Calculated properties

1. w-GaN:Gd with Gd at 8.33% of cation sites, (0001) film at +1% biaxial strain, one quasi-random Ga44Gd4N48 cell: r²SCAN+rVV10 mean Born effective charge of Ga (perpendicular to c) 2.68 e, mean Born effective charge of Ga (along c) 2.79 e, mean Born effective charge of Gd (perpendicular to c) 3.16 e, mean Born effective charge of Gd (along c) 3.52 e, mean Born effective charge of N (perpendicular to c) -2.72 e, mean Born effective charge of N (along c) -2.85 e